| formula | system | theory | remark | activation barrier (from the adsorbed state) [eV] | transition-state energy (relative to the separated reactants) [eV] | reverse barrier [eV] | overall barrier (largest rise from any state to a later one) [eV] |
|---|---|---|---|---|---|---|---|
| H/Ge(110) surface, H-covered everywhere but the reaction site | reaction GeCl4(g) → GeCl3* + Cl* (dissociative adsorption) at two bonded surface atoms (bare Ge and bare Ge), 1.36 nm² supercell | HSE06-D3(BJ)//r2SCAN+rVV10 | r2SCAN+rVV10 missed its lab check on barriers | 0.29 | -0.27 | 2.20 | 0.29 |